DFT results

CaCuP (112̄0) [#194], 8.1 Å film; rev-vdW-DF2; valence band maximum below the vacuum level 3.91 eV
Ti₂NbAl₉ [#12], neutral V_Al center (site 5 of 5), 36-atom cell, from the pure elements; r2SCAN meta-GGA; energy of formation 2.83 eV
SrAu₂ (112̄0) [#191], 4.8 Å film; WC; DOS within ~0.2 eV of E_F 0.243 states/eV per atom
HfSSe, neutral Se vacancy in a sheet, 36-atom cell; DFT (PBEsol) (remark: doubtful); total spin magnetic moment of the cell 0.453 Bohr magnetons; maximum local spin moment 0.035 Bohr magnetons
WMo₃Se₂Te₆ [#6], isolated sheet, 2 layers; r2SCAN meta-GGA (remark: doubtful); WF 4.94 eV
low quartz (silicon(IV) oxide); DFT (PBEsol); formation enthalpy -2.88 eV per atom [lab value: formation enthalpy -910.7 kJ/mol (c II, 298.15 K, crystalline form stable below 848 K)]
W₃Mo₂Ge₄Si₆ [#107]; DFT (PBE); length of lattice vector a 3.272 angstrom; unit cell dimension c 40.24 angstrom
ZnLa₂P₂Te (112̄0) [#187], 6.9 Å film; PET-OMat-S+D3(BJ) (machine-learned potential); surface energy 0.78 J m-2
Sr₂TiSnO₆ [#225]; DFT-LDA; formation enthalpy -3.10 eV per atom
beta-divanadium pentoxide [#11], isolated sheet, 2 layers; optB88-vdW; calculated VBM–CBM gap 1.55 eV [lab value: bulk V2O5 (Pmmn): band gap 2.2 eV]
ordered ZnSe₀.₄Te₀.₆ [#8], Ga_Zn center (site 1 of 5), 1 in 15; DFT (PBE); substitution energy 0.98 eV
Fe2CoO3 [I4/mmm], (001) surface, 6.3 Å film; DFT (PBEsol); WF 3.78 eV
HfZrSi2O8 [I-4], F substituting for O (site 1 of 2), 1 in 16; PBE0; calculated largest eigenvalue gap in the neighborhood of the Fermi level 4.933 eV; calculated energy gap between occupied and unoccupied states 1.318 eV; total spin magnetic moment of the cell 1 Bohr magnetons; maximum local spin moment 0.445 Bohr magnetons
HfZr₂S₆ [#164], Bi_Hf center, 1 in 4; DFT (PBEsol) (remark: doubtful); total spin magnetic moment of the cell 0.000 Bohr magnetons; maximum local spin moment 0.000 Bohr magnetons
Co₂NiCu (100) [#139], 5.1 Å film; DFT (PBE) (remark: doubtful: it includes the strain energy of another functional's geometry); surface energy 2.12 J m-2
Sc₂GaBi₃ [#187], neutral V_Bi center (6-fold site), 24-atom cell, from the pure elements; DFT (PBE); energy of formation 2.44 eV
GeAsSe, neutral Ge vacancy (site 1 of 2) in a sheet, 24-atom cell; r2SCAN+D3(BJ); valence band maximum below the vacuum level 5.21 eV
W₂CoAl₅ [#123], Ga_Al center (next to 8 Al and 4 W), 1 in 20; MACE-MPA-0 (machine-learned potential); substitution energy 0.26 eV
zinc-blende CdTe [F-43m], (110) surface, 13.8 Å film; revPBE+D3; E_vac − E_CBM 3.74 eV [lab value: CdTe (F-43m): electron affinity 4.28 eV (p-type)]
SnGeCSi₅ [#1]; DFT (PBEsol); DOS within ~0.4 eV of E_F 0.174 states/eV per atom
ordered Na₀.₂₅Li₀.₇₅I [#221]; rSCAN (remark: doubtful: it includes the strain energy of another functional's geometry); E_mix (ref. NaI and LiI, both Fm3̄m) 15.24 meV atom⁻¹
KNaSe [F-43m], (110) surface, 10.3 Å film; PBE+D3(BJ) (remark: doubtful: it includes the strain energy of another functional's geometry); surface energy 0.36 J m-2
1T-FeCl2 [P-3m1], sheet, 3 layers; DFT-LDA; WF 5.35 eV
zinc-blende GaP [F-43m], Ge substituting for P, 1 in 16; DFT (PBE); length of lattice vector a 5.526 angstrom; doped-site bond distance d_avg, averaged over the 4 nearest neighbours 2.431 angstrom; ΔV_atom/V_atom 0.901 %